DFT results

ZnO (space group P6_3mc) doped with 5.9×10²⁰ cm⁻³ of Ti replacing 1.39% of the Zn atoms (non-SOC calculation, ordered array of neutral impurities, host at its undoped r2SCAN lattice constants) was studied in TASK on r2SCAN geometries (remark: not checked against measurements), where its first moment of the second-lowest Ti d-derived conduction-band level, measured from the VBM equals 3.33 eV, its bottom of the second-lowest Ti d level in the conduction band above the valence band edge equals 3.32 eV, its top of the second-lowest Ti d sub-band lying in the conduction band relative to the valence band maximum equals 3.39 eV, its occupancy of the next-lowest Ti d level in the conduction band equals 2 % and its share on Ti of the second-lowest Ti d level in the conduction band equals 79 %.
Zn2SnO4 (P4122) doped with 1.5×10^21 cm^-3 Ti on Sn sites (12.5% substitution) (non-SOC calculation, ordered array of neutral impurities, host at its undoped r2SCAN lattice constants) was studied in LAK on r2SCAN geometries (remark: not checked against measurements), where its first moment of the second-lowest Ti d-derived conduction-band level, measured from the VBM equals 5.78 eV, its bottom of the second-lowest Ti d level in the conduction band above the valence band edge equals 5.38 eV, its top of the second-lowest Ti d sub-band lying in the conduction band relative to the valence band maximum equals 6.22 eV, its occupancy of the next-lowest Ti d level in the conduction band equals 0.0 % and its share on Ti of the second-lowest Ti d level in the conduction band equals 44 %.